Computed values

Experiment gives unstrained BeS (F-43m) a band gap of 5.5 eV.
Q: What does DFT-HSE06 give for zinc-blende BeS in F-43m (-1% biaxial strain in the (110) plane)?
A: The calculated band gap is 3.9 eV.